{"formula": "unmodified aluminum (111)", "case": "ordered monolayer of the phosphonic acid C4H11O3P (R-PO(OH)2 → RPO3* + H2, R = butyl)", "xc": "r²SCAN+rVV10 on rev-vdW-DF2 geometries", "remark": "not checked against measurements; a thicker slab binds a little more weakly; a small difference, which magnifies errors; at one density or more, the molecules pull a cation off the surface, and may etch it", "reaction energy per additional molecule as coverage goes from 4.15 to 4.84 nm⁻² (negative if favourable) [eV]": -8.6}